Computed values

At the PBE0-D3(BJ)/SMD//B3LYP-D4 level, Ge–Ge oxidation in GeH(GeH3)F–GeH3 (Ge cluster model) by HO2⁻(aq) (3 further explicit waters, etchant at 1 mol/L, multistep oxidation) (remark: this method missed its lab check; the change with temperature is unreliable; ωB97M-V's barriers for Ge and SiGe are far above those from measured etch rates) shows a log10 k (Eyring, per bond, k in s⁻¹, 80 °C, 1 M etchant) of 2.0.

According to PBE0-D3(BJ)/SMD//B3LYP-D4, the aqueous oxidation of the Ge-Ge bond of GeH2F-GeH3 (a cluster model of germanium) by H2O2 (3 further explicit waters, etchant at 1 mol/L, multistep oxidation) (remark: this method missed its lab check; the change with temperature is unreliable; ωB97M-V's barriers for Ge and SiGe are far above those from measured etch rates) has a log10 k (Eyring, per bond, k in s⁻¹, 80 °C, 1 M etchant) of -5.9.

At the r2SCAN-D4/SMD//B3LYP-D4 level, the aqueous-phase oxidation of GeH(GeH3)(SiH3)-SiH3 (a model cluster for SiGe) with H2O2 at the Ge-Si bond (3 further explicit waters, etchant at 1 mol/L, multistep oxidation) (remark: this method missed its lab check; the change with temperature is unreliable; ωB97M-V's barriers for Ge and SiGe are far above those from measured etch rates) shows a log10 k (Eyring, per bond, k in s⁻¹, 80 °C, 1 M etchant) of -4.3.

According to PBE0-D3(BJ)/SMD//B3LYP-D4, splitting of Si(CH3)(OH)2–OSi(OH)3 (a cluster mimicking low-k organosilica) at the Si–O bond by HF under aqueous conditions (3 further explicit waters, etchant at 1 mol/L, associative path) (remark: this method missed its lab check; the change with temperature is unreliable) has a log10 k (Eyring, per bond, k in s⁻¹, 80 °C, 1 M etchant) of 0.5.

At the ωB97M-V/C-PCM//B3LYP-D4 level, the Ge–N bond-breaking step in wet etching of surface-oxidized germanium nitride by aqueous HF with H3O⁺ (Ge(OH)3-NHGe(OH)3 cluster) (3 further explicit waters, etchant at 1 mol/L, its parts already together, associative path) (remark: this method missed its lab check; the change with temperature is unreliable) shows a log10 of the reaction rate per bond in 1/s from the Eyring equation at 80 °C with the preassociated etchant complex at 1 M of 7.2.

According to ωB97M-V/C-PCM//B3LYP-D4, the aqueous cleavage of the Si-Cl bond of Si(OSiH3)(OH)2-Cl (a cluster model of SiO2 with leftover Cl) by HF (3 further explicit waters, etchant at 1 mol/L, associative path) (remark: this method missed its lab check; the change with temperature is unreliable) has a log10 k (Eyring, per bond, k in s⁻¹, 80 °C, 1 M etchant) of 4.3.

According to DLPNO-CCSD(T)/CBS//B3LYP-D4 plus ωB97M-V/SMD solvation, the aqueous cleavage of the Si-C bond of Si(OH)3-CH2NH2 (a cluster model of a low-k film, as made or after a plasma) by acid hydrolysis with H3O⁺ (3 further explicit waters, etchant at 1 mol/L, associative path) (remark: this method missed its lab check; the change with temperature is unreliable) has a log10 k (Eyring, per bond, k in s⁻¹, 80 °C, 1 M etchant) of -11.8 and a log10 k (Eyring, per bond, k in s⁻¹, 160 °C, 1 M etchant) of -7.4.

According to ωB97M-V/C-PCM//B3LYP-D4, hydrolytic Si–N scission mediated by aqueous H3PO4 in a Si(NHSiH3)(OH)2-NHSiH3 cluster representing silicon nitride (3 further explicit waters, etchant at 1 mol/L, associative path) (remark: this method missed its lab check; the change with temperature is unreliable; ωB97M-V's Si-N barriers are far below those from measured etch rates) has a log10 k (Eyring, per bond, k in s⁻¹, 80 °C, 1 M etchant) of 2.8 and a log10 k (Eyring, per bond, k in s⁻¹, 160 °C, 1 M etchant) of 2.6.

According to r2SCAN-D4/SMD//B3LYP-D4, the aqueous cleavage of the Si-H bond of SiH2(SiH3)-H (a cluster model of silicon) by F⁻ (3 further explicit waters, etchant at 1 mol/L, associative path) (remark: this method missed its lab check; the change with temperature is unreliable) has a log10 k (Eyring, per bond, k in s⁻¹, 80 °C, 1 M etchant) of -2.8.

At the LC-ωPBE-D3(BJ)/SMD//B3LYP-D4 level, aqueous Si-Ge scission with HF2⁻ as the etching species (SiH(GeH3)(SiH3)-GeH3 cluster for SiGe) (3 further explicit waters, etchant at 1 mol/L, associative path) (remark: this method missed its lab check; the change with temperature is unreliable; ωB97M-V's barriers for Ge and SiGe are far above those from measured etch rates) shows a log10 k (Eyring, per bond, k in s⁻¹, 80 °C, 1 M etchant) of -5.4.

According to PBE0-D3(BJ)/SMD//B3LYP-D4, the aqueous cleavage of the Si-N bond of Si(NH2)2(OH)-NHSiH3 (a cluster model of silicon nitride) by NH2OH (by its O) (3 further explicit waters, etchant at 1 mol/L, associative path) (remark: this method missed its lab check; the change with temperature is unreliable; probably overstates the barrier, as another protonated group would leave first; ωB97M-V's Si-N barriers are far below those from measured etch rates) has a log10 k (Eyring, per bond, k in s⁻¹, 80 °C, 1 M etchant) of 3.1.

At the PBE0-D3(BJ)/SMD//B3LYP-D4 level, the HF-facilitated reaction of water with SiH2(SiH3)-SiH3 (a silicon cluster model) that breaks the Si–Si bond in aqueous solution (3 further explicit waters, etchant at 1 mol/L, direct path with no adduct) (remark: this method missed its lab check; the change with temperature is unreliable) shows a log10 k (Eyring, per bond, k in s⁻¹, 80 °C, 1 M etchant) of -9.6.